First-principles data

## an O vacancy near the interface of amorphous SiO2 on amorphous InGaZnO4, 0.7 Å into the amorphous InGaZnO4 from interface 2, at a site bonded to 1 In + 1 Si + 1 Zn
DFT-r2SCAN results
remark: one site in one model; a lower structure may be missing; the same calculation in HSE06 missed its lab check
U_eff = E(q+1) + E(q−1) − 2E(q) at q = +1: -2.96 eV

## N_O defect in a-Ga-Zn-O (Ga/Zn = 1/2), O site, d(Ga–O) = 1.86, 1.87 Å and d(Zn–O) = 2.00 Å in the defect-free cell
DFT-HSE06 results
remark: a learned potential made the glass; not checked against measurements, and a related check on crystals missed; a single hole may be bound too weakly; one site in one model
correlation energy U: -0.13 eV

## N on O's site in amorphous In-Ga-Zn oxide (In:Ga:Zn = 3:1:2), at an O site originally bonded to Ga at 1.80 Å, In at 2.07 Å, In at 2.24 Å
HSE06 (relaxed in HSE06) results
remark: a learned potential made the glass; not checked against measurements, and a related check on crystals missed; one site in one model
correlation energy U: -0.41 eV

## hydrogen interstitial near the heterointerface of an amorphous Al$_{2}$O$_{3}$ film on amorphous InGa$_{3}$Zn$_{2}$O$_{8}$, on the a-InGa$_{3}$Zn$_{2}$O$_{8}$ side, 0.6 Å from interface 1, bonds: 1 O at charge +1, 1 Ga and 1 Zn at charge -1
HISS results
remark: one site in one model; the H stays a proton, with its electrons on the stack's own atoms; not converged with the cell's size; its depth differs with its charge; the same calculation in HSE06 missed its lab check
U_eff = E(q+1) + E(q−1) − 2E(q) at q = 0: -2.89 eV

## O vacancy near the interface in HfO$_{2}$/SiO$_{2}$/Si(110), within the amorphous HfO$_{2}$ layer, at a distance of 1.5 Å from its first boundary with SiO$_{2}$ (interface 2), site with 3 nearest-neighbor Hf
TASK results
remark: one site in one model; a lower structure may be missing; the same calculation in HSE06 missed its lab check
U_eff = E(q+1) + E(q−1) − 2E(q) at q = +1: 0.63 eV

## self-trapped holes (a peroxide at charge +2) in amorphous In-Ga-Zn oxide (In:Ga:Zn = 1:1:2), on atoms within a few Å of an O site at the top of the valence band, originally bonded to Zn at 1.83 Å, Zn at 1.91 Å, Zn at 1.92 Å
DFT-HSE06 results
remark: a learned potential made the glass; not checked against measurements, and a related check on crystals missed; a single hole may be bound too weakly; one site in one model
correlation energy U: 0.08 eV

## interstitial O$_{2}$ molecule in a-InGaZnO of composition In:Ga:Zn = 10:1:1, at a site next to a void, relaxing in charge state 0 to triplet O$_{2}$ with one O–Zn bond of 2.49 Å and the other O not bonded to any metal
DFT-HSE06 results
remark: a learned potential made the glass; not checked against measurements, and a related check on crystals missed; one site in one model; includes a lasting rearrangement of the glass
correlation energy U: -0.69 eV

## Si_C near the interface of SiO$_{2}$ with the polar (0001) and (000-1) faces of 4H-SiC, in 4H-SiC, 0.4 Å from interface 2 on the C face (000-1) facing SiO$_{2}$, bonded to 4 Si
HISS results
remark: one site in one model; includes a wider rearrangement of the stack; not converged with the cell's size; the same calculation in HSE06 missed its lab check
U_eff = E(q+1) + E(q−1) − 2E(q) at q = -1: -1.83 eV

## molecular O$_{2}$ at an interstitial site in a-InGaZnO$_{4}$ with a reduced density of 4.75 g/cm³, void-adjacent site where it sits as triplet O$_{2}$ in charge state 0, neither O bonded to a metal
DFT-HSE06 results
remark: a learned potential made the glass; not checked against measurements, and a related check on crystals missed; one site in one model
correlation energy U: 0.19 eV

## oxygen interstitial (O_i) in a-In-Ga-Zn-O with In:Ga:Zn = 1:3:2, at a site where it rests at charge 0 as a peroxide ion, with O bonded to Zn at 2.06 Å, In at 2.16 Å, Zn at 2.17 Å, and O bonded to Zn at 1.94 Å, Zn at 1.99 Å
DFT-HSE06 results
remark: a learned potential made the glass; not checked against measurements, and a related check on crystals missed; a single hole may be bound too weakly; one site in one model
correlation energy U: -0.38 eV

## a Ge dangling bond (backed by two Ge and one O) near the interface of HfO2 on Ge(001), 0.3 Å into the Ge from interface 2, the lower (001) face of Ge against HfO2
DFT-HSE06 results
remark: one site in one model; this method failed its lab check on Si and SiC
U_eff = E(q+1) + E(q−1) − 2E(q) at q = 0: 0.29 eV

## H interstitial near the interface of fully strained Al$_{0.25}$Ga$_{0.75}$N on GaN(0001), in GaN, 2.5 Å from interface 2 on its N face (000-1) facing Al$_{0.25}$Ga$_{0.75}$N, relaxed with 1 N bond(s) at charge +1 and 3 Ga bond(s) at charge -1
DFT-HSE06 results
remark: one site in one model; this method missed its lab check
U_eff = E(q+1) + E(q−1) − 2E(q) at q = 0: -1.72 eV

## interstitial O in amorphous In-Ga-Zn oxide (In:Ga:Zn = 2:3:1), at a site where it rests at charge 0 as a peroxide ion, with O bonded to Ga at 1.93 Å, Ga at 1.96 Å, and O bonded to Ga at 2.00 Å, Ga at 2.07 Å
DFT-r2SCAN results
remark: a learned potential made the glass; not checked against measurements, and a related check on crystals missed; a single hole may be bound too weakly; one site in one model; includes a lasting rearrangement of the glass
correlation energy U: -0.67 eV

## substitutional nitrogen impurity (N_O) in amorphous Ga$_{2}$O$_{3}$, O site, first coordination shell in the undefected structure: 3 Ga at 1.82, 1.87, 2.16 Å
HSE06 (relaxed in HSE06) results
remark: a learned potential made the glass; not checked against measurements, and a related check on crystals missed; one site in one model
correlation energy U: -0.28 eV

## interstitial O$_{2}$ in amorphous In-Zn-O (In:Zn = 1:3), at a site beside a void where it rests at charge 0 as a triplet O2 molecule, with O bonded to Zn at 2.23 Å, and O bonded to In at 2.48 Å
HISS results
remark: a learned potential made the glass; not checked against measurements, and a related check on crystals missed; one site in one model
correlation energy U: 1.11 eV

## hydrogen interstitial near the heterointerface of an amorphous Al$_{2}$O$_{3}$ film on amorphous InGaZnO$_{4}$, z = 5.2 Å into a-Al$_{2}$O$_{3}$ (z = 0 at interface 2), nearest bonded atoms 1 O at q = +1 and 3 Al at q = -1
DFT-HSE06 results
remark: one site in one model; its depth differs with its charge; this method missed its lab check
U_eff = E(q+1) + E(q−1) − 2E(q) at q = 0: -3.47 eV

## an interstitial O2 molecule in amorphous In-Ga oxide (In:Ga = 1:1), at a site beside a void where it rests at charge 0 as a triplet O2 molecule, with O bonded to no metal, and O bonded to In at 2.44 Å
DD-PBE0 results
remark: a learned potential made the glass; not checked against measurements, and a related check on crystals missed; one site in one model
correlation energy U: 0.66 eV

## DB_In (back bonds to 2 P + 1 O) near the Al$_{2}$O$_{3}$/InP interface on the In-terminated (001) face of InP, d = 0.4 Å into InP, measured from interface 1 (Al$_{2}$O$_{3}$ on the upper, cation-terminated (001) face of InP)
DFT-HSE06 results
remark: one site in one model; includes a wider rearrangement of the stack; this method failed its lab check on Si and SiC
U_eff = E(q+1) + E(q−1) − 2E(q) at q = 0: 0.12 eV

## interstitial H near the interface of Hf$_{0.5}$Zr$_{0.5}$O$_{2}$/SiO$_{2}$ on Si(001), d = 6.5 Å into Si from interface 1, upper SiO$_{2}$/Si(001) face, 2-fold Si coordination for q = +1, 1-fold for q = -1
DFT-HSE06 results
remark: one site in one model; its depth differs with its charge; this method missed its lab check
U_eff = E(q+1) + E(q−1) − 2E(q) at q = 0: -0.23 eV

## missing O atom near the interface of a Si$_{2}$N$_{2}$O film on Si(001), within a-Si$_{2}$N$_{2}$O, 2.3 Å beyond interface 2, first shell of 2 Si
DFT-HSE06 results
remark: one site in one model; includes a wider rearrangement of the stack; this method missed its lab check
U_eff = E(q+1) + E(q−1) − 2E(q) at q = +1: -0.98 eV

## O-site N dopant in amorphous InGaZnO (In/Ga/Zn = 4/2/3), O site, original bond lengths 1.83 Å (Ga), 2.03 Å (Zn), 2.18 Å (In)
DFT-r2SCAN results
remark: a learned potential made the glass; not checked against measurements, and a related check on crystals missed; a single hole may be bound too weakly; one site in one model
correlation energy U: 0.43 eV

## self-localized holes in the peroxide configuration (q = +2) in an amorphous Ga-Zn-O network with 1 Ga to every 1 Zn, on atoms within a few Å of an O site at the top of the valence band, originally bonded to Zn at 1.86 Å, Ga at 1.97 Å, Zn at 2.01 Å, Zn at 2.01 Å
DD-PBE0 results
remark: a learned potential made the glass; not checked against measurements, and a related check on crystals missed; a single hole may be bound too weakly; one site in one model
correlation energy U: -0.74 eV

## peroxide O-O bond arising from self-trapping of holes (net charge +2) in the amorphous In$_{2}$O$_{3}$ network, localized within a few Å of an O site at the valence band maximum, originally coordinated by three In at 2.06, 2.15 and 2.17 Å
DFT-HSE06 results
remark: a learned potential made the glass; not checked against measurements, and a related check on crystals missed; a single hole may be bound too weakly; one site in one model
correlation energy U: -0.64 eV

## near-interface Ge vacancy in SiO$_{2}$/Si$_{0.75}$Ge$_{0.25}$(001) (Si$_{0.75}$Ge$_{0.25}$ pseudomorphic to Si), 7.7 Å from interface 1 on the Si$_{0.75}$Ge$_{0.25}$ side, at a site with 1 Ge and 3 Si nearest neighbours
HISS results
remark: one site in one model; not converged with the cell's size; the same calculation in HSE06 missed its lab check
U_eff = E(q+1) + E(q−1) − 2E(q) at q = 0: 0.20 eV
U_eff = E(q+1) + E(q−1) − 2E(q) at q = -1: 0.53 eV